When Co at the Σ13 (431)[-111] symmetric tilt grain boundary in fcc Cu (1.02 solute atoms per nm²) is calculated with r2SCAN meta-GGA (remark: this method missed its lab check; the functionals disagree on the sign), the strongest-binding-site segregation energy, relative to the most stable site in bulk Cu (negative if bound) is -0.05 eV.